Calculated properties

When the (0 0 1) surface plane of Ti₃Nb₂C₄ in C2/m, no. 12 (6.5-Å-thick slab) is calculated with HSE06, the work function Φ is 3.34 eV.
When the (100) surface of Rb2PdH4 in P42/mnm (5.8 Å film) is calculated with HSE06, the surface formation energy is 0.18 J/m2.
We ran HSE06 on a neutral Ga interstitial in Sc₃PdGa₅ in P31m, no. 157 (27-site supercell) and found that its density of electronic states g(E) within roughly 0.4 eV on either side of the Fermi level is 0.271 states/eV per atom.
We ran GGA-PBEsol on the (1 0 0) surface plane of VRh₂Ga in I4/mmm, no. 139 (7.8-Å-thick slab) and found that its magnetic moment per atom is 0.12 μB/atom.
When Ag₄BiSb₃O₄S₄ in I4mm, no. 107 is calculated with vdW-DF2 (remark: doubtful: it includes the strain energy of another functional's geometry), the alloy formation enthalpy from the P4/nmm parent compounds AgBiOS and AgSbOS is -5.851 meV per atom.
We ran r2SCAN+D3(BJ) on P substituting for O (site 5 of 6) in Bi2Ti4O11 in P-1 (1 in 22) and found that its total spin magnetic moment of the cell is 1 μB and its maximum local spin moment is 0.190 μB.
We ran GGA-PBEsol on a neutral Al-on-Ir antisite in IrAgCu2Al4 in P3m1 (32-atom cell) and found that its density of electronic states g(E) within roughly 0.4 eV on either side of the Fermi level is 0.259 states/eV per atom.
We ran r²SCAN on a substitutional Zn impurity at the In site in rock-salt InN in Fm3̄m, no. 225 (substituted fraction x = 1/16) and found that its substitution energy E_sub is 1.29 eV.